Calculated properties

1. aqueous B(OH)2-OSi(OH)3 + H2O reaction (B-O cleavage, borosilicate glass cluster model), 2 further explicit waters, in pure water, associative path: r2SCAN-D4/SMD//B3LYP-D4 (remark: this method missed its lab check) ΔG‡(25 °C, largest rise from reactants or any earlier minimum) 57.0 kJ mol⁻¹, log10 of the Eyring rate constant per bond (s⁻¹) in pure water at 25 °C 2.8
2. the aqueous cleavage of the Si-O bond of SiH(CH3)2-OSiH3 (a cluster model of a silylated oxide or low-k film) by F⁻, 3 further explicit waters, etchant at 1 mol/L, associative path: PBE0-D3(BJ)/SMD//B3LYP-D4 (remark: this method missed its lab check) ΔG‡(25 °C, largest rise from reactants or any earlier minimum) 71.8 kJ mol⁻¹, log10 of the pseudo-first-order Eyring rate constant per bond in s⁻¹ at 25 °C and 1 mol/L etchant 0.2
3. OH⁻-mediated Y–O bond scission in the Y2O3 model cluster YCl2(H2O)-OY(OH)2(H2O) in water, 3 further explicit waters, etchant at 1 mol/L, hydrolysis: ωB97M-V/SMD//B3LYP-D4 (remark: this method missed its lab check; the metal has fewer neighbors than in many solids, so may react far more easily than its film; the metal may hold too few waters; ωB97M-V's barriers on metals are below measured ones; forms with a further bridge, which can be much lower, were left out) ΔG‡(25 °C, largest rise from reactants or any earlier minimum) 48.1 kJ mol⁻¹, log10 of the pseudo-first-order Eyring rate constant per bond in s⁻¹ at 25 °C and 1 mol/L etchant 4.4
4. the aqueous oxidation of the Si-H bond of Si(SiH3)(CH3)(OH)-H (a cluster model of silicon with carbon) by peracetic acid, 3 further explicit waters, etchant at 1 mol/L, multistep oxidation: LC-ωPBE-D3(BJ)/SMD//B3LYP-D4 (remark: this method missed its lab check) ΔG‡(25 °C, largest rise from reactants or any earlier minimum) 126.1 kJ mol⁻¹, log10 of the pseudo-first-order Eyring rate constant per bond in s⁻¹ at 25 °C and 1 mol/L etchant -9.3
5. the aqueous oxidation of the Ge-Si bond of GeH(OH)2-SiH3 (a cluster model of SiGe) by H2SO5, 3 further explicit waters, etchant at 1 mol/L, its parts already together, an alternative to the lowest path found, multistep oxidation: r2SCAN-D4/SMD//B3LYP-D4 (remark: this method missed its lab check; ωB97M-V's barriers for Ge and SiGe are far above those from measured etch rates) ΔG‡(25 °C, largest rise from reactants or any earlier minimum) 71.5 kJ mol⁻¹
6. Si-Si bond cleavage in Si(SiH3)F2-SiH3 (a cluster model of silicon) by OH⁻ in aqueous solution, no further explicit waters, etchant at 1 mol/L, associative path: ωB97M-V/SMD//B3LYP-D4 (remark: this method missed its lab check; with so few waters the barrier may be far off) ΔG‡(25 °C, largest rise from reactants or any earlier minimum) 34.2 kJ mol⁻¹, log10 of the pseudo-first-order Eyring rate constant per bond in s⁻¹ at 25 °C and 1 mol/L etchant 6.8
7. the aqueous cleavage of the Si-N bond of SiF3-NHBH2 (a cluster model of SiBN) by F⁻, 3 further explicit waters, etchant at 1 mol/L, associative path: LC-ωPBE-D3(BJ)/SMD//B3LYP-D4 (remark: this method missed its lab check; ωB97M-V's Si-N barriers are far below those from measured etch rates) ΔG‡(25 °C, largest rise from reactants or any earlier minimum) 70.7 kJ mol⁻¹, log10 of the pseudo-first-order Eyring rate constant per bond in s⁻¹ at 25 °C and 1 mol/L etchant 0.4
8. aqueous Ge-H bond oxidation of GeH3-H by H2O2 (with HCl), 3 further explicit waters, etchant at 1 mol/L, its parts already together, one-step oxidation: LC-ωPBE-D3(BJ)/SMD//B3LYP-D4 (remark: this method missed its lab check; B3LYP-D4 and ωB97M-V disagree, so the saddle may be misplaced; ωB97M-V's barriers for Ge and SiGe are far above those from measured etch rates) ΔG‡(25 °C, largest rise from reactants or any earlier minimum) 153.7 kJ mol⁻¹, log10 of the per-bond transition state theory rate in s⁻¹ at 25 °C with 1 M preformed etchant complex -14.1
9. H2PO4⁻-mediated Si–O bond scission in the SiO2 model cluster Si(OSiH3)2(OH)-OH in water, 3 further explicit waters, etchant at 1 mol/L, an alternative to the lowest path found, associative path: ωB97M-V/C-PCM//B3LYP-D4 (remark: this method missed its lab check) ΔG‡(25 °C, largest rise from reactants or any earlier minimum) 53.4 kJ mol⁻¹
10. aqueous etch step in which HF2⁻ breaks the Si-N bond of Si(NH2)2-NH in silicon nitride modeled as the ring cluster Si(NH2)2NH(SiH2NH)3, 3 further explicit waters, etchant at 1 mol/L, an alternative to the lowest path found, associative path: PBE0-D3(BJ)/SMD//B3LYP-D4 (remark: this method missed its lab check; ωB97M-V's Si-N barriers are far below those from measured etch rates) ΔG‡(25 °C, largest rise from reactants or any earlier minimum) 56.5 kJ mol⁻¹
11. Si–O bond cleavage in Si(OH)F2-OSiH3 (a cluster model of SiO2) by F⁻ in aqueous solution, 4 further explicit waters, etchant at 1 mol/L, an alternative to the lowest path found, associative path: DLPNO-CCSD(T)/CBS//B3LYP-D4 plus ωB97M-V/SMD solvation (remark: this method missed its lab check; the vibrations don't confirm a saddle) ΔG‡(25 °C, largest rise from reactants or any earlier minimum) 74.6 kJ mol⁻¹
12. aqueous Ta–N bond scission via acid hydrolysis with H3O⁺ in a TaO(OH)2-NHTaO(OH)2 cluster representing the oxidized surface of tantalum nitride, 3 further explicit waters, etchant at 1 mol/L, hydrolysis: LC-ωPBE-D3(BJ)/SMD//B3LYP-D4 (remark: this method missed its lab check; the metal has fewer neighbors than in many solids, so may react far more easily than its film; the metal may hold too few waters; ωB97M-V's barriers on metals are below measured ones; forms with a further bridge, which can be much lower, were left out) ΔG‡(25 °C, largest rise from reactants or any earlier minimum) 55.3 kJ mol⁻¹, log10 of the pseudo-first-order Eyring rate constant per bond in s⁻¹ at 25 °C and 1 mol/L etchant 3.1
13. In-As bond oxidation by H2O2 + H3O⁺ (aqueous, In(OH)2(H2O)-AsH2 cluster as a model for InAs), 3 further explicit waters, etchant at 1 mol/L, its parts already together, an alternative to the lowest path found, multistep oxidation: ωB97M-V/C-PCM//B3LYP-D4 (remark: this method missed its lab check; the vibrations don't confirm a saddle; probably too high, as this functional overestimates saddles with a long O-O bond; the metal has fewer neighbors than in many solids, so may react far more easily than its film; the metal may hold too few waters; ωB97M-V's barriers on metals are below measured ones) ΔG‡(25 °C, largest rise from reactants or any earlier minimum) 114.2 kJ mol⁻¹
14. H3PO4-assisted hydrolysis of the Si–Si bond in the silicon cluster model SiH2F-SiH3 in aqueous solution, 3 further explicit waters, etchant at 1 mol/L, an alternative to the lowest path found, associative path: ωB97M-V/C-PCM//B3LYP-D4 (remark: this method missed its lab check) ΔG‡(25 °C, largest rise from reactants or any earlier minimum) 113.9 kJ mol⁻¹
15. GeF3-OSi(OH)3 + OH⁻ reaction in water (Ge–O bond breaking, Ge silicate cluster model), 3 further explicit waters, etchant at 1 mol/L, associative path: LC-ωPBE-D3(BJ)/SMD//B3LYP-D4 (remark: this method missed its lab check) ΔG‡(25 °C, largest rise from reactants or any earlier minimum) 39.3 kJ mol⁻¹, log10 of the pseudo-first-order Eyring rate constant per bond in s⁻¹ at 25 °C and 1 mol/L etchant 5.9
16. aqueous cleavage of the Si-O bond of Si(OH)2-O in the ring Si(OH)2O(SiH2O) (a cluster model of strained SiO2) by two HF, 3 further explicit waters, etchant at 1 mol/L, its parts already together, an alternative to the lowest path found, associative path: LC-ωPBE-D3(BJ)/SMD//B3LYP-D4 (remark: this method missed its lab check) ΔG‡(25 °C, largest rise from reactants or any earlier minimum) 41.5 kJ mol⁻¹
17. the aqueous cleavage of the Si-Ge bond of SiF3-Ge(GeH3)3 (a cluster model of SiGe) by F⁻, 3 further explicit waters, etchant at 1 mol/L, associative path: LC-ωPBE-D3(BJ)/SMD//B3LYP-D4 (remark: this method missed its lab check; rough, as its top isn't a saddle; ωB97M-V's barriers for Ge and SiGe are far above those from measured etch rates) ΔG‡(25 °C, largest rise from reactants or any earlier minimum) 53.4 kJ mol⁻¹, log10 of the pseudo-first-order Eyring rate constant per bond in s⁻¹ at 25 °C and 1 mol/L etchant 3.4
18. In-P hydrolysis step in acidic wet etching of InP (modeled by the InCl2(H2O)-PH2 cluster) with aqueous H3O⁺, 3 further explicit waters, etchant at 1 mol/L, hydrolysis: PBE0-D3(BJ)/SMD//B3LYP-D4 (remark: this method missed its lab check; the metal has fewer neighbors than in many solids, so may react far more easily than its film; the metal may hold too few waters; ωB97M-V's barriers on metals are below measured ones) ΔG‡(25 °C, largest rise from reactants or any earlier minimum) 57.7 kJ mol⁻¹, log10 of the pseudo-first-order Eyring rate constant per bond in s⁻¹ at 25 °C and 1 mol/L etchant 2.7
19. aqueous-phase reaction of F⁻ with SiH2(SiH3)-SiH3 (Si cluster model) that breaks the Si-Si bond, 6 further explicit waters, etchant at 1 mol/L, associative path: ωB97M-V/C-PCM//B3LYP-D4 (remark: this method missed its lab check) ΔG‡(25 °C, largest rise from reactants or any earlier minimum) 97.1 kJ mol⁻¹, log10 of the pseudo-first-order Eyring rate constant per bond in s⁻¹ at 25 °C and 1 mol/L etchant -4.2
20. Sn–O bond cleavage in Sn(OH)F2-OSn(OH)3 (a cluster model of SnO2) by F⁻ in aqueous solution, 3 further explicit waters, etchant at 1 mol/L, a path on which the metal first binds the new group: PBE0-D3(BJ)/SMD//B3LYP-D4 (remark: this method missed its lab check; the metal has fewer neighbors than in many solids, so may react far more easily than its film; the metal may hold too few waters; ωB97M-V's barriers on metals are below measured ones; forms with a further bridge, which can be much lower, were left out) ΔG‡(25 °C, largest rise from reactants or any earlier minimum) 65.0 kJ mol⁻¹, log10 of the pseudo-first-order Eyring rate constant per bond in s⁻¹ at 25 °C and 1 mol/L etchant 1.4